DFT results

| crystal | system | method | remark | mean bond distance of the stretching bonds [Å] | axial component of the bond's Cartesian interatomic force constant [eV/Å²] |
|---|---|---|---|---|---|
| α-cristobalite SiO2(101) with 4.9 single silanols per nm² | band of the C-H stretch of CH3 bonded to N (mixed with the symmetric C-H stretch of CH3 bonded to N; the lower in wavenumber of 2 such; one mode per cell) at the reacting site after the step Hf-O-H* + Zr(NMe2)4 → Hf-O-Zr(NMe2)3* + HNMe2 (earlier: HfCl4 binds at O-H and loses Cl as HCl, then H2O replaces the grafted group's Cl with OH, releasing HCl (three times)), 1.6 nm² cell | r²SCAN+rVV10 | the product may have lower forms | 1.102 | 27.1 |